- Hf3Co2Ni2Si4 (space group Imm2): r²SCAN energy of formation -0.81 eV/atom
- LiNi2Ga (space group I4/mmm): GGA-PBE energy of formation -0.34 eV/atom
- MnScTiO4 (space group Cmc21): r2SCAN+U energy of formation -3.08 eV/atom
- Ag2 Co1 Se2 (space group #72): r²SCAN energy of formation -0.15 eV/atom
- B4 Nb1 Ta1 Zr2 (space group #25): r²SCAN energy of formation -0.79 eV/atom
- Al1 Fe1 H2 O4 (space group #6): r²SCAN energy of formation -1.93 eV/atom
- Cs1 Na1 S1 (space group #129): r²SCAN energy of formation -1.29 eV/atom
- Li3 Na1 O8 S2 (space group #147): r²SCAN energy of formation -2.00 eV/atom
- Ba2HgAs2 (space group Pnnm): r2SCAN+rVV10 energy of formation -1.03 eV/atom
- Cl6 Cs2 Cu1 In1 (space group #139): r2SCAN+rVV10 energy of formation -1.71 eV/atom
- Br1 I3 Zn1 (space group #70): GGA-PBE energy of formation -0.46 eV/atom
- Fe2 Ir4 Mn1 (space group #139): r²SCAN energy of formation -0.19 eV/atom
- Cr5ReB4 (space group Amm2): r²SCAN energy of formation -0.28 eV/atom
- I1 N1 Y1 (space group #14): r2SCAN+rVV10 energy of formation -1.54 eV/atom
- Br3 H2 N1 P1 (space group #2): r2SCAN+D4 energy of formation -0.29 eV/atom
- Eu2HF4 (space group R-3m): r²SCAN energy of formation -3.48 eV/atom